Computed values

compound & space group & case & method & remark & result & experiment \\
\hline
CaIn2Te4 & I422 & under biaxial strain of -4.5% in the (001) plane & DFT-r2SCAN & - & mean electron mass 0.28 m_e & - \\
Ca2Ni3As & R-3m & - & AM05 & - & density of states within about 0.2 eV of the Fermi level 0.573 states/eV per atom & - \\
cubic lead(II) zirconate & Pm-3m & - & DFT-r2SCAN & - & median energy of the optical transitions 6.370 eV & - \\
Mg2SnCdSe4 & C2/m & under biaxial strain of -0.75% in the (010) plane & DFT-HSE06 & - & computed band gap 0.82 eV & - \\
3R-indium(II) selenide & - & under biaxial strain of -2.4% in the (10-10) plane & HSE06+D3 & - & computed smallest direct gap 1.165 eV; energy relative to the unstrained cell 5.493 meV/atom; mean in-plane stress, positive in tension -1.263 GPa & unstrained InSe (rhombohedral, R3m): smallest direct gap = 1.35 eV \\
TiTa7 & P4/mmm & +1% strain applied along the [001] axis & DFT-r2SCAN & - & mean transverse strain -0.377 % & - \\
FePd (iron palladium) & R-3m & - & LDA (VWN) & - & density of states within about 0.2 eV of the Fermi level 0.850 states/eV per atom; mean Fermi velocity 3.891 10⁵ m/s; spin polarisation near the Fermi level -65.75 %; largest spin moment on one atom 2.810 μB & FePd (CuAuI type, P4/mmm): ordered moment = 2.85 μB (for Fe) \\
Ta3Mo5 & R32 & - & LAK & doubtful: it includes the strain energy of another functional's geometry & energy of formation 0.01 eV/atom & - \\